Crystal	Case	Functional	Remark	Result
chlorine-passivated (2×1) reconstruction of the silicon (001) surface, outside the reaction site	reaction Si2H6(g) → SiH3* + SiH3* (dissociative adsorption) at the two atoms of one dimer (bare Si and bare Si), 2.36 nm² surface cell	HSE06-D3(BJ)//r²SCAN+rVV10 with a ωB97M-V cluster correction	not checked against measurements	adsorption energy before reaction (negative if bound) -0.76 eV; reaction energy (from the separated reactants to the product) -2.79 eV
(0001) surface of GaN, hydrogen-terminated away from the reaction site	reaction InCH3(g) + NH2* → NH(InH(CH3))* (insertion in a surface bond) at a surface Ga atom, θ(H) = 3/4, H adsorbed on a neighbouring Ga atom, in-plane cell area 1.05 nm²	HSE06-D3(BJ)//r²SCAN+rVV10	not checked against measurements; the surface rearranged as it relaxed	adsorption energy before reaction (negative if bound) -2.81 eV; reaction energy (from the separated reactants to the product) -1.51 eV
Ge(001)-(2×1):H	reaction SiH2Cl2(g) + H* → SiH2Cl* + HCl(g) (exchange with a surface group; the two bonds swap partners) at a surface Ge atom, 2.56 nm² surface cell	ωB97M-V//r²SCAN+rVV10	not checked against measurements	adsorption energy before reaction (negative if bound) -0.37 eV; reaction energy (from the separated reactants to the separated products) 0.51 eV; reaction energy (from the separated reactants to the adsorbed products, before desorption) 0.24 eV; desorption energy of the gaseous product 0.27 eV
hydrogen-covered AlN(0001)	reaction NH3(g) + H* → NH2* + H2(g) (exchange with a surface group; the molecule's H atom bonds to the surface group's H atom, and the rest of the molecule stays on the surface) at a surface Al atom, H-covered to 0.75 monolayer, 1.00 nm² periodic surface cell	RPBE//r²SCAN+rVV10	not checked against measurements	adsorption energy before reaction (negative if bound) -1.97 eV; reaction energy (from the separated reactants to the separated products) -1.11 eV; reaction energy (from the separated reactants to the adsorbed products, before desorption) -1.22 eV; desorption energy of the gaseous product 0.11 eV
H-terminated Si0.5Ge0.5(100)-(2×1) surface with one H per dimer atom	etch step (*Ge)2(*SiH)GeH + HF(g) → (*Ge)2GeHF + *SiH2 (HF breaking the Ge-Si dimer bond), 1.22 nm² surface cell	rev-vdW-DF2//r²SCAN+rVV10	not checked against measurements; one random arrangement of the alloy	adsorption energy before reaction (negative if bound) -0.13 eV; reaction energy (from the separated reactants to the product) -0.44 eV
geminal-silanol-terminated α-quartz SiO2(0001) (9.7 OH nm⁻²)	etch step (*O)2SiF2 + HBr(g) → (*O)SiBrF2 + *OH (HBr breaking the Si-O back bond), 1.44 nm² surface cell	HSE06-D3(BJ)//r²SCAN+rVV10	not checked against measurements	adsorption energy before reaction (negative if bound) -0.52 eV; reaction energy (from the separated reactants to the product) 0.67 eV; reaction energy (from the separated reactants to the product, at the best site found) 0.31 eV
clean Cu2O(111) surface	ligand transfer O* + NbF5 → O-NbF4* + F*, which hands F to a top Cu atom (originally bonded to 1 O), 1.24 nm² surface cell	HSE06-D3(BJ)//r²SCAN+rVV10	not checked against measurements; a ligand has nearly transferred in the adsorbed state; a surface atom is also pulled from its site; an electron probably moves on adsorption; its electronic state is in doubt; other bonds change too; the surface has already gained unpaired spins	adsorption energy before reaction (negative if bound) -1.08 eV
(10-14) NiCl2 surface	ligand transfer Cl* + HCOOH → HCOO* + HCl, which hands HCOO to a top Ni atom (originally bonded to 5 Cl), 1.44 nm² surface cell	RPBE//r²SCAN+rVV10	not checked against measurements	adsorption energy before reaction (negative if bound) -0.30 eV; reaction energy (from the separated reactants to the separated products) 0.62 eV; reaction energy (from the separated reactants to the adsorbed products, before desorption) 0.94 eV; desorption energy of the gaseous product -0.32 eV
(0001) surface of β-Si3N4 terminated by NH2 (6.0 nm⁻²) and NH (6.0 nm⁻²)	etch step (*N)2GeF2 + H2O(g) → (*N)GeF2(OH) + *NH (H2O breaking the Ge-N back bond; once the site has reacted with 1 HF; Ge in place of the reacting Si atom; the site also has a dative bond to *NH2), 1.50 nm² surface cell	r²SCAN+rVV10	not checked against measurements	adsorption energy before reaction (negative if bound) -0.67 eV; reaction energy (from the separated reactants to the product) -0.39 eV
hydroxylated monoclinic-phase ZrO2 (-111), bridging OH site density 4.5 per nm²	reaction OH* + MeSO3H → O3SMe* + H2O (surface group's replacement), 1.33 nm² surface cell	RPBE//r²SCAN+rVV10	not checked against measurements	adsorption energy before reaction (negative if bound) -0.38 eV
bare Pt(111)	etch step CH3Cl(g) → CH3 (on 1 Pt) + Cl (on 3 Pt) (CH3Cl breaking its C-Cl bond), 1.07 nm² cell	r²SCAN+rVV10	not checked against measurements; its electronic state is in doubt	adsorption energy before reaction (negative if bound) -0.63 eV; reaction energy (from the separated reactants to the product) -1.56 eV
H-covered Si(001)-2×1, with one C atom just under the site	reaction SiH4(g) + H* → SiH3* + H2(g) (exchange with a surface group; the molecule's Si atom gives one of its own H atoms to the leaving group, and takes the surface's) at a surface Si atom, 2.36 nm² cell	ωB97M-V//r²SCAN+rVV10 with a CCSD(T) cluster correction	not checked against measurements	adsorption energy before reaction (negative if bound) -0.27 eV; reaction energy (from the separated reactants to the separated products) -0.10 eV; reaction energy (from the separated reactants to the adsorbed products, before desorption) -0.16 eV; desorption energy of the gaseous product 0.06 eV
hydroxylated β-Ga2O3(010), with 5.8 terminal OH and 5.8 bridging OH per nm²	etch step HBr(g) → Br (on 1 Ga) + H (on 1 OH) (HBr splitting its H-Br bond, starting over Ga and O), 1.37 nm² cell	r²SCAN+rVV10	not checked against measurements	adsorption energy before reaction (negative if bound) -0.36 eV; reaction energy (from the separated reactants to the product) -1.29 eV; energy of the same dissociation (from the separated reactants to its lowest product found, which may be bonded otherwise than in the equation) -1.45 eV
bare α-MoO3(010)	ligand transfer O* + COCl2 → O-COCl* + Cl*, which hands Cl to a top Mo atom (originally bonded to 6 O), 1.29 nm² cell	HSE06-D3(BJ)//r²SCAN+rVV10	not checked against measurements; the slab may be too thin	adsorption energy before reaction (negative if bound) -0.32 eV; reaction energy (from the separated reactants to the product) 0.52 eV
clean ZnO(10-10) (wurtzite)	reaction Hf(NEtMe)4 → Hf(NEtMe)3* + NEtMe* (dissociative adsorption), 1.34 nm² surface cell	r²SCAN+rVV10	not checked against measurements	adsorption energy before reaction (negative if bound) -3.93 eV; reaction energy (from the separated reactants to the product, at the best site found) -4.38 eV
clean Si(001)-2×1 with one As atom just underneath the site	reaction SiH3CH3(g) → SiH2CH3* + H* (dissociative adsorption) at the two atoms of one dimer (bare Si and bare Si), 2.36 nm² surface cell	HSE06-D3(BJ)//r²SCAN+rVV10	not checked against measurements; its electronic state is in doubt	adsorption energy before reaction (negative if bound) -0.70 eV; reaction energy (from the separated reactants to the product) -2.24 eV